DFT results

According to r2SCAN shifted to the HSE06 gap+SOC, BiAsO4 (Pmn21) has an onset of direct absorption at 1 per μm of 3.67 eV, a theoretical onset above band gap of 0.08 eV, an onset of direct absorption at 10 per μm of 3.92 eV, a direct absorption at 589 nm of 0.00 per μm and an efficiency of an ideal solar cell 0.5 μm thick by direct absorption of 0.6 %.
At the r2SCAN+U shifted to the HSE06 gap level, BiNiNbO5 (P-1) shows an onset of direct absorption at 1 per μm of 4.51 eV, a theoretical onset above band gap of 0.17 eV, an onset of direct absorption at 10 per μm of 4.83 eV, a direct absorption at 589 nm of 0.00 per μm and an efficiency of an ideal solar cell 0.5 μm thick by direct absorption of 0.0 %.
According to r2SCAN+rVV10 shifted to the HSE06 gap, Cs3HSe (#59) has an onset of direct absorption at 1 per μm of 3.40 eV, a theoretical onset above band gap of 0.03 eV, an onset of direct absorption at 10 per μm of 3.66 eV, a direct absorption at 589 nm of 0.00 per μm and an efficiency of an ideal solar cell 0.5 μm thick by direct absorption of 1.6 %.
According to r2SCAN+U shifted to the HSE06 gap, Bi2FeGaO6 (#8) has an onset of direct absorption at 1 per μm of 3.58 eV, a theoretical onset above band gap of 0.45 eV, an onset of direct absorption at 10 per μm of 3.84 eV, a direct absorption at 589 nm of 0.00 per μm and an efficiency of an ideal solar cell 0.5 μm thick by direct absorption of 0.9 %.
At the r2SCAN shifted to the HSE06 gap level, Rb3Nd2SmO6 (#12) (remark: 4f levels left out) shows an onset of direct absorption at 1 per μm of 4.95 eV, a theoretical onset above band gap of 0.08 eV, an onset of direct absorption at 10 per μm of 5.33 eV, a direct absorption at 589 nm of 0.00 per μm and an efficiency of an ideal solar cell 0.5 μm thick by direct absorption of 0.0 %.
At the r2SCAN shifted to the HSE06 gap level, NaCdVO4 (#63) shows an onset of direct absorption at 1 per μm of 4.85 eV, a theoretical onset above band gap of 0.15 eV, an onset of direct absorption at 10 per μm of 5.19 eV, a direct absorption at 589 nm of 0.00 per μm and an efficiency of an ideal solar cell 0.5 μm thick by direct absorption of 0.0 %.
At the r2SCAN+rVV10 shifted to the HSE06 gap level, Na2MoO2F4·H2O (P212121) shows an onset of direct absorption at 1 per μm of 5.40 eV, a theoretical onset above band gap of 0.05 eV, an onset of direct absorption at 10 per μm of 6.31 eV, a direct absorption at 589 nm of 0.00 per μm and an efficiency of an ideal solar cell 0.5 μm thick by direct absorption of 0.0 %.
At the r2SCAN shifted to the HSE06 gap level, Fr2OsO2F4 (#12) shows an onset of direct absorption at 1 per μm of 3.33 eV, a theoretical onset above band gap of 0.17 eV, an onset of direct absorption at 10 per μm of 5.66 eV, a direct absorption at 589 nm of 0.00 per μm and an efficiency of an ideal solar cell 0.5 μm thick by direct absorption of 1.0 %.
At the r2SCAN shifted to the HSE06 gap level, PbSiO3 (P2/c) shows an onset of direct absorption at 1 per μm of 4.64 eV, a theoretical onset above band gap of 0.41 eV, an onset of direct absorption at 10 per μm of 5.17 eV, a direct absorption at 589 nm of 0.00 per μm and an efficiency of an ideal solar cell 0.5 μm thick by direct absorption of 0.0 %.
At the r2SCAN shifted to the HSE06 gap level, K4TlF5 (#87) shows an onset of direct absorption at 1 per μm of 5.73 eV, a theoretical onset above band gap of 0.10 eV, an onset of direct absorption at 10 per μm of 5.73 eV, a direct absorption at 589 nm of 0.00 per μm and an efficiency of an ideal solar cell 0.5 μm thick by direct absorption of 0.0 %.
At the r2SCAN+rVV10 shifted to the HSE06 gap level, CsKSnF4 (I4mm) shows an onset of direct absorption at 1 per μm of 4.94 eV, a theoretical onset above band gap of 0.28 eV, an onset of direct absorption at 10 per μm of 4.98 eV, a direct absorption at 589 nm of 0.00 per μm and an efficiency of an ideal solar cell 0.5 μm thick by direct absorption of 0.0 %.
According to r2SCAN+rVV10 shifted to the HSE06 gap, NaSbBr4 (#5) has an onset of direct absorption at 1 per μm of 3.10 eV, a theoretical onset above band gap of 0.21 eV, an onset of direct absorption at 10 per μm of 3.71 eV, a direct absorption at 589 nm of 0.00 per μm and an efficiency of an ideal solar cell 0.5 μm thick by direct absorption of 3.2 %.